| crystal | symmetry | theory | remark | energy of mixing from ZrAgIn and ZrZnIn in the P63/mmc structure [meV/atom] |
|---|---|---|---|---|
| hexagonal Zr₂ZnAgIn₂ | P-6m2 | PET-MAD-S 1.6 (machine-learned potential) | doubtful: the cell and its end members may not have kept one structure | 15.00 |